Formula & Space group & Case & Functional & Remark & Result \\
\hline
L10 FePt & P4/mmm & (110) surface, 9.5 Å film & GGA-PBEsol & - & electronic DOS in a window of about ±0.2 eV centered on the Fermi energy 0.906 states/eV per atom; maximum local spin moment 3.098 μ_B \\
NiPtSi$_2$Ti$_2$ & Pmc2$_1$, orthorhombic & point defect Ti$_\text{Pt}^{0}$, relative to the pure elements, supercell of 24 atoms & r²SCAN & doubtful: it includes the strain energy of another functional's geometry & defect formation enthalpy ΔH$_f$ 1.82 eV \\
(11-20)-oriented InLi$_5$Tl surface & R3m, rhombohedral & 9.1 Å thick film & LDA & - & WF 3.70 eV \\
AlCu & P6$_3$/mmc, hexagonal & point defect Mn$_\text{Cu}$, substitution level 1/18 & GGA-PBEsol & - & energy of substitution -0.21 eV \\
(001)-oriented Al$_5$Co$_2$ surface & C2/m, monoclinic & 11.9 Å thick film & LDA & - & specific surface energy 1.37 J/m^2 \\
1T-TaSe2 & P-3m1 & In substituting for Ta, under -3% of biaxial strain in the (0001) plane, 1 in 9 & PBE+D3(BJ) & - & electronic DOS in a window of about ±0.4 eV centered on the Fermi energy 0.497 states/eV per atom \\
awaruite (FeNi$_3$) & - & (111) surface, 6.1 Å thick film & WC & doubtful: it includes the strain energy of another functional's geometry & specific surface energy 2.35 J/m^2 \\
CHf$_4$N & Cmmm, orthorhombic & - & SevenNet-l3i5 (machine-learned potential) & - & enthalpy of formation -0.94 eV atom⁻¹ \\